First-principles data

Task: estimate the r2SCAN result for aluminum-doped silicon (Fd-3m) with a substitutional dopant concentration of 3.9×10²⁰ cm⁻³ (0.781 at.%) (periodic array of neutral dopants, at the undoped r2SCAN lattice).
Answer: average relative lattice constant change expected on relaxing the supercell 0.070 % and linear lattice dilation per unit dopant density 1.82 Å^3

Task: estimate the ωB97M-V//r2SCAN+rVV10 result for the reaction O-H* + MoO2Cl2 → O-MoO2Cl* + HCl on hydroxylated monoclinic ZrO2(-111) with 4.5 bridging OH nm⁻² (1.33 nm² cell) (remark: not checked against measurements).
Answer: energy change of reaction from isolated reactants to adsorbed products -2.52 eV, ΔEr for non-interacting reactants going to non-interacting products -1.94 eV and by-product desorption energy 0.59 eV

Q: What does LAK on r2SCAN geometries give for a Zn atom (bonded to 4 O; 2.59 Å from the defect) at an O vacancy holding one H (charge -1; as H on metal; the missing O was bonded to 1 In and 3 Zn; nearest metals In at 1.4 Å, Zn at 1.8 Å, Zn at 2.1 Å, Zn at 2.7 Å and Zn at 3.3 Å) in amorphous indium zinc oxide with an atomic In:Zn ratio of 1:3 (remark: such values missed their lab check; a learned potential made the glass; it may ionize in a larger cell; metals trap two of the electrons, and in HSE06 such forms are almost never as stable as charge +1; the sign means little, as η is near 1)?
A: The ⁶⁷Zn NMR quadrupolar coupling parameter C_Q is 23.4 MHz.

Q: What does r2SCAN with HSE06 band edges give for P_Si in α-quartz SiO2 (with the pure elements as reservoirs) (remark: not checked against measurements)?
A: The formation energy with the Fermi level at midgap is 2.87 eV and the preferred defect charge q with the electron chemical potential at mid-gap is 1 e.